Calculated properties

1. SrGe2 (space group P-3m1), neutral N interstitial, 27-atom cell: PBE+D3(BJ) (remark: doubtful) M_tot per cell 0.268 μ_B, highest spin magnetic moment among all atomic sites 0.068 μ_B
2. scheelite-type zirconium germanate, V_Ge^×, 24-atom cell: PBEsol (remark: doubtful) M_tot per cell 4 μ_B, highest spin magnetic moment among all atomic sites 0.584 μ_B
3. Zn2Mn3O8 (space group No. 186), Cu_Zn (6-fold site), 1 in 4: PBEsol M_tot per cell 17 μ_B, highest spin magnetic moment among all atomic sites 2.388 μ_B
4. ordered Sn0.5Si0.5O2 (space group No. 141), V_Sn^×, 36-atom cell: PBE M_tot per cell 4 μ_B, highest spin magnetic moment among all atomic sites 0.456 μ_B